Computed values

PET-OMat-S+D3(BJ) (machine-learned potential) gives monoclinic PtS₄Sn (space group C2/m, monoclinic) a formation energy of -0.51 eV/atom.
PBEsol gives the neutral C interstitial (Cᵢ) in monoclinic GeNi₄Si₃ (space group Pm, monoclinic) (32-atom supercell, elemental reference states) (remark: doubtful: it includes the strain energy of another functional's geometry) a formation energy of 2.66 eV.
LDA predicts that tetragonal MgO₆PbTi₂ (space group I4mm, tetragonal) has a hole mass (harmonic mean over directions) of 0.721 m_e.
vdW-DF2 gives the (100) surface plane of tetragonal Al₂NiTa (space group I4̄m2, tetragonal) (5.7 Å slab) a work function of 4.08 eV.
PBEsol predicts that the (112̄0) surface plane of rhombohedral MgO₂Zn (space group R3m, rhombohedral) (4.8 Å slab) has a surface energy of 1.27 J/m2.
PBEsol predicts that a neutral Ge interstitial in Si3GeSn2 (space group P3m1) (24-atom cell) has a largest shift of a host atom of 1.838 Å.
PBE gives monoclinic Pd₂S₃Te (space group P2₁, monoclinic) a volume of 19.0 Å³/atom.
RPBE gives a film, in (101̄0) orientation, of Fe₂Ni (~10 Å thick ({211} of the parent cubic lattice)) a density of states within about 0.2 eV of the Fermi level of 1.040 states/eV per atom, a spin polarisation near the Fermi level of -67.19 % and a largest spin moment on one atom of 3.011 μB.
PBE predicts that HfTiGe2 (space group Amm2) has a density of states within about 0.2 eV of the Fermi level of 0.464 states/eV per atom and a mean Fermi velocity of 4.107 10⁵ m/s.
PW91 predicts that the (100) surface of α-cristobalite SiO2 (space group P41212) (5.0 Å film) has an ionization energy of 8.65 eV. As measured, SiO2 (amorphous) has an ionisation energy of 9.4 eV.
PBE predicts that the (101̄0) surface plane of 2H-LiNbS₂ (14.4 Å slab) (remark: doubtful: it includes the strain energy of another functional's geometry) has a surface energy of 1.47 J/m2.
rSCAN predicts that orthorhombic Mo₂Si₆W (space group C222, orthorhombic) (remark: doubtful: it includes the strain energy of another functional's geometry) has a formation energy of -0.36 eV/atom.